Calculated properties

Crystal & Space group & Theory & Magnetic moment [μB/atom] \\
\hline
Bi2FeO6 & C2/c & DFT (r2SCAN) & 0.0 \\
tetragonal InNaTe$_2$ & I4/mcm & r2SCAN+rVV10 & 0.0 \\
tetragonal Sn$_4$Mn & I4/mmm & r2SCAN+rVV10 & 0.7 \\
RbInTe & Cmcm & DFT (r2SCAN) & 0.0 \\
monoclinic VHfO$_4$ & P2/c & r2SCAN+U & 0.0 \\
RbCr3O8 & C2/m & hybrid DFT (HSE06) & 0.0 \\
tetragonal PdRh$_8$ & I4/mmm & DFT (r2SCAN) & 0.0 \\
hexagonal arsenic pentafluoride & P6$_3$/mmc & r2SCAN+rVV10 & 0.0 \\
orthorhombic Zr$_2$Sr$_3$O$_7$ & Cmcm & DFT (r2SCAN) & 0.0 \\
monoclinic rubidium permanganate & P2$_1$/c & r2SCAN+rVV10 & 0.0 \\
hexagonal Mn$_3$Mg$_2$O$_8$ & P6$_3$mc & r2SCAN+U & 0.7 \\
Hg2CdTe3 & Cc & r2SCAN+rVV10 & 0.0 \\
rhombohedral germanium monoselenide & R$\bar{3}$m & DFT (r2SCAN) & 0.0 \\
alpha-V$_3$S & - & DFT (r2SCAN) & 0.0 \\
orthorhombic ordered Mg$_{0.25}$Cd$_{0.75}$Te & Amm2 & r2SCAN+rVV10 & 0.0 \\
orthorhombic NiMg$_2$La & Cmcm & DFT (r2SCAN) & 0.0 \\